Calculated properties

[GGA-PBEsol] hexagonal WO3 in P6/mmm, Pt substituting for W, 11.1% Pt: total magnetization of the cell = 2 Bohr magnetons, largest on-site spin moment = 0.473 Bohr magnetons
[HISS] Sr3Mn2FeO9 in P3m1, #156, V_{Sr}[0] (site 2 of 3), 45 atoms/cell: total magnetization of the cell = 10 Bohr magnetons, largest on-site spin moment = 3.259 Bohr magnetons